Simulation summary

[r²SCAN] W [Im-3m], [111] compression with full transverse and shear relaxation (remark: past the first instability in r2SCAN): interatomic distance of the W-W neighbours stretched most by the load at 30% strain in compression = 2.984 Å